{"compound": "capacitor at V = 0 (film: wurtzite Al0.67Sc0.33N (0001), both electrodes: TiN (111) with Ti termination)", "system": "8 cation planes thick, ordered alloy with zigzag chains of the rarer cation, rock-salt TiN strained to fit the film, single domain, with In in place of all the outermost cations at its top interface, polarized away from the top interface", "method": "PBEsol on r2SCAN+rVV10 geometries", "remark": "not checked against measurements; the electrode is strained by up to 5.6%; an interface reacted", "out-of-plane electric field E_z inside the film (negative if antiparallel to P) [MV/cm]": -1.2}
{"compound": "NbBr5* dissociation into NbBr4* and Br* on Si-terminated NbSi2(10-12) with 7.8 preadsorbed Cl atoms per nm²", "system": "1.53 nm² of surface per periodic cell", "method": "rev-vdW-DF2", "remark": "the layer has a lower arrangement that the search missed; the surface itself rearranges; the layer rearranges into a higher form than its reference, and a lower one may exist", "Nb-Br bond length in the transition state (breaking bond) [Å]": 3.86, "magnitude of the TS imaginary frequency with the slab atoms held fixed [cm-1]": 13, "net Bader charge of the adsorbate at the transition state [e]": -0.33, "ΔZPE‡ (forward) [eV]": -0.01}
{"compound": "4H-silicon carbide", "system": "complex formed by an As-on-Si substitution and a Cl-on-C substitution (As_{Si}–Cl_{C}), hexagonal-site C plus hexagonal-site Si, spin moment 1 μB at q = +1, 0 μB at q = 0", "method": "HSE06 + one-dimensional multiphonon theory", "remark": "depends on the cell's size; near or past the s-wave limit, so it only shows fast capture; such values missed their lab check badly, and real capture can be far faster", "σ_n(T = 300 K) for direct multiphonon capture of an electron at a defect of charge +1 [cm²]": 1.6e-13, "σ_n(T = 150 K) for direct multiphonon capture of an electron at a defect of charge +1 [cm²]": 2.8e-13, "σ_n(T = 450 K) for direct multiphonon capture of an electron at a defect of charge +1 [cm²]": 1.3e-13, "C_n (300 K, direct multiphonon capture, defect charge q = +1 before capture) [cm³/s]": 3.1e-06, "local Arrhenius activation energy of the electron-capture cross-section σ_n at about 300 K, trap charge +1 before capture [eV]": -0.02}
{"compound": "polar Pca2₁ HfO2 with cation-site fractions of 6.25% Ca and 6.25% W", "system": "zero external stress, random alloy modelled by one Hf28Ca2W2O64 SQS", "method": "DFT (LDA)", "direction-averaged clamped-strain static permittivity": 22.4, "clamped static relative permittivity along a (long axis)": 20.1, "strain-clamped static dielectric constant ε_bb": 24.8, "static relative permittivity ε_r along the polar c-axis at constant strain": 22.2}
{"compound": "the aqueous cleavage of the Si-H bond of Si(GeH3)3-H (a cluster model of SiGe) by water (helped by NH3)", "system": "3 further explicit waters, etchant at 1 mol/L, associative path", "method": "PBE0-D3(BJ)/SMD//B3LYP-D4", "remark": "this method missed its lab check", "Gibbs energy change ΔG for forming the prereaction complex from the separated reactants at 25 °C [kJ/mol]": 27.0, "G_rel of the Si–O bond-forming, H-transfer transition state TS1 (25 °C, zero at separated reactants) [kJ/mol]": 81.2, "Gibbs free energy of the intermediate (adduct) relative to the separated reactants at 25 °C [kJ/mol]": 64.0, "G_rel of the second TS (Si–H bond rupture with H transfer, 25 °C, zero at the isolated reactants) [kJ/mol]": 98.5, "G_rel of the product complex (25 °C, reference: infinitely separated reactants) [kJ/mol]": -24.5}
{"compound": "fluorinated wurtzite-phase ZnO(10-10) carrying 11.9 F/nm²", "system": "surface Zn atom (bonded to H, 2 F and 2 O; 0.9 Å below the adsorbate-free surface's top heavy atom) beside reacted B2H6 (rearranged), coverage 0.75 × 10¹⁴ cm⁻²", "method": "HSE06 ΔSCF on r2SCAN+rVV10 geometries", "remark": "its lab check passed, but had no case like this; the surface is metastable, as it has a lower form; other products may be lower", "Zn 2p3/2 core-level shift with respect to the substrate line [eV]": 0.65}
{"compound": "a-ZnSnO3", "system": "reaction Sn-O + H2O → Sn-OH + H-O of one molecule with one Sn-O bond, at one 2.29 Å bond picked for a low product, with the attacked Sn bonded to 6 O, and the leaving O to 2 Zn and 2 Sn at angles of 97°, 102° and 133° to the bond, in the product", "method": "r2SCAN+rVV10", "remark": "a learned potential made the glass; other bonds change too; the attacked bond doesn't fully break", "net charge on the attacked Sn by Bader partitioning [e]": 2.55, "AIM charge on the departing oxygen atom [e]": -1.33, "AIM charge on the oxygen atom from the reactant molecule [e]": -1.30, "Bader charge on the transferred H atom [e]": 0.64}
{"compound": "an In vacancy near the interface of Al2O3 on cation-terminated In0.5Ga0.5As(001)", "system": "0.3 Å into the In0.5Ga0.5As from interface 2, the lower cation-terminated (001) face of In0.5Ga0.5As against Al2O3, at a site bonded to 2 As + 3 O", "method": "hybrid DFT (HSE06)", "remark": "one site in one model; one charge is only metastable; includes a wider rearrangement of the stack; this method missed its lab check", "ε(-2/-3) − E_VBM, In0.5Ga0.5As [eV]": 0.81, "E_c − E(-2/-3), In0.5Ga0.5As [eV]": -0.29, "-2/-3 trap level above the valence band edge of amorphous Al2O3 [eV]": 2.74, "(-2/-3) charge transition level below the CBM of amorphous Al2O3 [eV]": 2.70}